| Formula | System | Method | Remark | QTAIM charge of the reacting W atom at the transition state [e] | QTAIM charge of the reacting Hf atom at the transition state [e] | QTAIM charge of the reacting Cl atom at the transition state [e] |
|---|---|---|---|---|---|---|
| clean W(110) | reaction HfCl4 → HfCl3* + Cl* at a full inhibitor layer of phenylphosphonic acid (bound by PhPO3H2 → PC6H6O3* + ½ H2; 2.0 per nm²), less one molecule per cell,, 1.48 nm² cell | r2SCAN+rVV10 | other bonds change too | 0.21 | 1.98 | -0.67 |